First-principles data

With LDA, we obtain for CoAs6Te2 in P-62m an a of 7.589 Å, a lattice parameter c of 3.659 Å, a D_calc of 6.948 g cm⁻³ and a mean nearest-neighbour distance of 2.614 Å.
Calculations on ordered Hg₀.₂₅Zn₀.₇₅S in P3m1, No. 156 with PBE yield an a of 3.929 Å, a lattice parameter c of 13.02 Å, a D_calc of 5.011 g cm⁻³, a mean nearest-neighbour distance of 2.381 Å, a minimum distance from S to its nearest neighbors of 2.347 Å and a maximum first-shell S–neighbour separation r_max of 2.546 Å.
Calculations on Pb₄SSe₂Te in Pmm2, No. 25 (pressure: 4.5 GPa) with PBEsol yield an a of 4.240 Å, a unit-cell edge length b of 11.98 Å, a lattice parameter c of 4.240 Å, a D_calc of 8.842 g cm⁻³, a mean nearest-neighbour distance of 2.932 Å and a minimum distance from Pb to its nearest neighbors of 2.847 Å.
Calculations on Zn2As2O7 in C2/m (+1% biaxial strain in the (010) plane) with r2SCAN yield an a of 6.717 Å, a unit-cell edge length b of 8.385 Å, a lattice parameter c of 4.855 Å, a D_calc of 4.921 g cm⁻³, a mean nearest-neighbour distance of 1.751 Å and a minimum distance from O to its nearest neighbors of 1.685 Å.